Calculated properties

Calculations on the ligand transfer F* + CCl4 → Cl* + CFCl3, which hands Cl to a top Hf atom (originally bonded to 6 F) on (100) surface of HfF4 (1.52 nm² cell) with RPBE//r2SCAN+rVV10 (remark: not checked against measurements) yield an energy of the most strongly bound state found (relative to the separated reactants) of 0.79 eV and a reaction energy (from the most strongly bound state found to the separated products) of -0.66 eV. Calculations on the ligand transfer F* + Al(CH3)3 → CH3* + AlF(CH3)2, which hands CH3 to a top Zn atom (originally bonded to 5 F) on (110) surface of ZnF2 (1.65 nm² cell) with HSE06-D3(BJ)//r2SCAN+rVV10 (remark: not checked against measurements) yield an energy of the most strongly bound state found (relative to the separated reactants) of -1.99 eV and a reaction energy (from the most strongly bound state found to the separated products) of 2.13 eV. Calculations on the ligand transfer F* + HCl → Cl* + HF, which hands Cl to a top Zn atom (originally bonded to 4 F and 1 O) on surface-fluorinated wurtzite ZnO(10-10), θ(F) = 11.9 nm⁻² (1.34 nm² cell) with HSE06-D3(BJ)//r2SCAN+rVV10 (remark: not checked against measurements; the surface is metastable, as it has a lower form) yield an energy of the most strongly bound state found (relative to the separated reactants) of -1.05 eV and a reaction energy (from the most strongly bound state found to the separated products) of 0.40 eV. With r2SCAN+rVV10, we obtain for the ligand transfer F* + Al(CH3)3 → CH3* + AlF(CH3)2, which hands CH3 to a top Zr atom (originally bonded to 6 F; already with 1 CH3 in place of as many F) on (100) surface of β-ZrF4 (1.54 nm² cell) (remark: not checked against measurements) an energy of the most strongly bound state found (relative to the separated reactants) of -1.45 eV. Calculations on the ligand transfer F* + Al(CH3)3 → CH3* + AlF(CH3)2, which hands CH3 to a top Al atom (originally bonded to 5 F) on 5-coordinate surface site on α-AlF3(01-12) (1.92 nm² cell) with ωB97M-V//r2SCAN+rVV10 (remark: not checked against measurements) yield an energy of the most strongly bound state found (relative to the separated reactants) of -2.38 eV and a reaction energy (from the most strongly bound state found to the separated products) of 3.04 eV. With HSE06-D3(BJ)//r2SCAN+rVV10, we obtain for the ligand transfer F* + Al(C2H5)3 → C2H5* + AlF(C2H5)2, which hands C2H5 to a top Hf atom (originally bonded to 5 F and 1 O) on amorphous HfO2 with 6.7 F per nm² (1.19 nm² cell) (remark: not checked against measurements; one patch of a glass that a learned potential made; the surface is metastable, as it has a lower form) an energy of the most strongly bound state found (relative to the separated reactants) of -2.14 eV and a reaction energy (from the most strongly bound state found to the separated products) of 2.25 eV. With ωB97M-V//r2SCAN+rVV10, we obtain for the ligand transfer F* + HCl → Cl* + HF, which hands Cl to a top Sc atom (originally bonded to 5 F) on fivefold site of ScF3(100) (1.62 nm² cell) (remark: not checked against measurements) an energy of the most strongly bound state found (relative to the separated reactants) of -1.36 eV and a reaction energy (from the most strongly bound state found to the separated products) of 1.34 eV. Calculations on the ligand transfer F* + SiHCl(CH3)2 → Cl* + SiHF(CH3)2, which hands Cl to a top Cd atom (originally bonded to 7 F) on (111) surface of CdF2 (1.50 nm² cell) with HSE06-D3(BJ)//r2SCAN+rVV10 (remark: not checked against measurements) yield an energy of the most strongly bound state found (relative to the separated reactants) of -1.74 eV and a reaction energy (from the most strongly bound state found to the separated products) of 0.53 eV.